Compound & Space group & Functional & Result \\
\hline
LiMgZr2Pd2 & P4mm & r2SCAN meta-GGA & density 6.59 g/cm³; energy above competing phases -7 meV/atom; cohesive energy 4.32 eV/atom; states at Fermi level 0.41 per eV per atom \\
ThNF & Pnma & optB86b-vdW & magnetic moment 0.00 μB per atom \\